Compound, System, Functional, Remark, Result
"initially clean amorphous HfO₂ in which O is replaced by 2 Br, 0.8 per square nanometre", "recoil ejection of HfBr from the surface, HfBr with its shared ligands kicked outward normal to the surface, its Hf bonded to 5 surface O atoms and its Br atoms making 1 bonds to surface Hf, Hf 1.65 Å under the uppermost atom, 1.19 nm², 0 K", HSE06 on r2SCAN geometries, not checked against measurements; a learned potential made the glass, energy required to fully detach neutral HfBr without re-optimisation of either fragment 20.26 eV
"Si(111), with one H on each top Si atom, then modified (H replaced by I: 5.2 per nm²)", "recoil ejection of SiI from the surface, kick along the outward normal to the group SiI as a whole, which has 3 Si-Si bonds to the surface and whose Si lies 2.45 Å below the highest atom, 1.15 nm² cell at 0 K", PBEsol on r2SCAN geometries, the same calculation in r2SCAN missed its lab check on differences between elements' cohesive energies, energy required to fully detach neutral SiI without re-optimisation of either fragment 5.90 eV
"restructured form of amorphous InGaZnO₄ with OH, subsequently with OH swapped for Cl at 5.2/nm²", "recoil ejection of GaCl from the surface, kick along the outward normal to the group GaCl as a whole with ligands that it shared with its neighbours, which has 3 Ga-O and 1 Cl-In bonds to the surface and whose Ga lies 3.27 Å below the highest atom, 1.16 nm² cell at 0 K", RPBE on r2SCAN geometries, not checked against measurements; a learned potential made the glass, energy required to fully detach neutral GaCl without re-optimisation of either fragment 6.72 eV
"rearranged form of amorphous SiO2 with free OH, then modified (added HCl: 2.8 per nm²)", "recoil ejection of H2O from the surface, kick along the outward normal to the group H2O as a whole, which has no covalent bonds to the surface and whose O lies 0.83 Å below the highest atom, 1.45 nm² cell at 0 K", HSE06 on r2SCAN geometries, not checked against measurements; a learned potential made the glass, energy required to fully detach neutral H₂O without re-optimisation of either fragment 0.89 eV